Computed values

scandium carbide Sc$_3$C$_2$ (P$\bar{3}$m1)
functional: PBEsol
DOS within ~0.2 eV of E$_F$: 0.488 states/eV per atom
polarization-averaged intraband plasma energy: 1.862 eV
bare in-plane plasma frequency ω$_p$,ab: 2.248 eV
c-axis unscreened plasma energy: 0.547 eV
orientation-averaged ρλ product: 32.28 10⁻¹⁶ Ω m²
in-plane ρ$_0$ × λ (⊥ c): 22.52 10⁻¹⁶ Ω m²

MgTaN2 (I41/amd)
functional: MN15-L
DOS within ~0.2 eV of E$_F$: 0.197 states/eV per atom

Co$_2$AuSn$_2$ intermetallic (P3m1), at 3 GPa
functional: r2SCAN+SOC
DOS within ~0.2 eV of E$_F$: 0.706 states/eV per atom
highest spin magnetic moment among all atomic sites: 1.351 μ_B
largest orbital moment magnitude on any atom: 0.093 μ_B

VGa intermetallic (Cmcm), biaxial ε$_∥$ = +0.75%, (001) plane
functional: r2SCAN+SOC
DOS within ~0.2 eV of E$_F$: 0.489 states/eV per atom
Fermi velocity averaged over the Fermi surface: 2.952 10⁵ m/s
energy relative to the unstrained structure: 1.063 meV/atom
mean in-plane stress σ$_∥$ (positive = tensile): 1.566 GPa

CrAu$_2$Pd intermetallic (P4/mmm)
functional: PBEsol
DOS within ~0.2 eV of E$_F$: 0.642 states/eV per atom
Fermi velocity averaged over the Fermi surface: 3.269 10⁵ m/s
spin polarization around the Fermi energy: 86.10 %
Hill shear modulus: 54.46 GPa
E$_{VRH}$: 147.7 GPa
C$_{11}$: 222.2 GPa

Ni2AuCu3 (P4/mmm)
functional: PBEsol
remark: doubtful: the average over energy may be far from the value at the Fermi level itself, and can even change the other way
DOS within ~0.2 eV of E$_F$: 0.694 states/eV per atom

Ge$_3$S$_3$SeTe$_2$ (P31m)
functional: HSE06+D3(BJ)
DOS within ~0.2 eV of E$_F$: 0.318 states/eV per atom

ordered Zn$_{0.5}$Cd$_{0.5}$O (P4/mmm), uniaxially strained by +2.4% along [001]
functional: r2SCAN+D4
DOS within ~0.2 eV of E$_F$: 0.046 states/eV per atom
energy relative to the unstrained structure: 2.872 meV/atom
uniaxial stress (+ tensile, − compressive): 3.447 GPa

Rh$_4$Co intermetallic (I4/m)
functional: r2SCAN+rVV10
DOS within ~0.2 eV of E$_F$: 1.213 states/eV per atom
spin polarization around the Fermi energy: -1.65 %
highest spin magnetic moment among all atomic sites: 2.227 μ_B

Mo$_3$Rh intermetallic (Immm)
functional: LDA
DOS within ~0.2 eV of E$_F$: 0.952 states/eV per atom
Fermi velocity averaged over the Fermi surface: 3.831 10⁵ m/s

AgAl$_5$ intermetallic (P1)
functional: AM05
remark: doubtful
DOS within ~0.2 eV of E$_F$: 0.371 states/eV per atom

VCrNi$_8$ intermetallic (P4/m), biaxial ε$_∥$ = -1.2%, (001) plane
functional: HSE06
DOS within ~0.2 eV of E$_F$: 0.599 states/eV per atom
energy relative to the unstrained structure: 2.164 meV/atom
mean in-plane stress σ$_∥$ (positive = tensile): -2.634 GPa

beta-Sn (I4$_1$/amd), uniaxially strained by +0.5% along [100]
functional: optB88-vdW
DOS within ~0.2 eV of E$_F$: 0.545 states/eV per atom
Fermi velocity averaged over the Fermi surface: 11.53 10⁵ m/s
energy relative to the unstrained structure: 0.108 meV/atom
uniaxial stress (+ tensile, − compressive): 0.165 GPa

zirconium nickel oxide Zr$_3$NiO (Cmcm), biaxial ε$_∥$ = +1.5%, (010) plane
functional: r2SCAN
DOS within ~0.2 eV of E$_F$: 0.660 states/eV per atom
energy relative to the unstrained structure: 6.551 meV/atom
mean in-plane stress σ$_∥$ (positive = tensile): 4.239 GPa

manganese silver gold sulfide MnAg$_2$AuS$_4$ (I$\bar{4}$2m)
functional: HSE06
DOS within ~0.2 eV of E$_F$: 0.334 states/eV per atom
spin polarization around the Fermi energy: 76.90 %
highest spin magnetic moment among all atomic sites: 3.841 μ_B

Cu$_3$Ni intermetallic (Fm$\bar{3}$m)
functional: MS2
DOS within ~0.2 eV of E$_F$: 0.426 states/eV per atom
Fermi velocity averaged over the Fermi surface: 5.848 10⁵ m/s